rev-vdW-DF2 gives the band of the O-H stretch of OH bonded to Si (2 modes per cell) at the reacting site before the step O-H* + SiMe3(NEt2) → O-SiMe2(NEt2)* + CH4 on amorphous SiO2 with 4.1 OH per nm² (1.5 nm² cell) (remark: such values missed their lab check in r2SCAN+rVV10; one small patch, and a learned potential made the glass) an intensity-weighted average harmonic wavenumber of 3716 cm-1.